O interstitial near the interface of SiO2 and Si0.5Ge0.5(001) strained to Si, 0.8 Å into the Si0.5Ge0.5 from interface 2, bonded to 2 Si at charge 0, bonded to 2 Si at charge -2, Fermi level at the VBM of Si0.5Ge0.5, against O2 molecules; HSE06 (remark: one site in one model; its rebonding leaves an atom further out short of a bond; its depth differs with its charge; not checked against measurements); formation energy (charge -1): -1.53 eV; formation energy (charge -2): -0.69 eV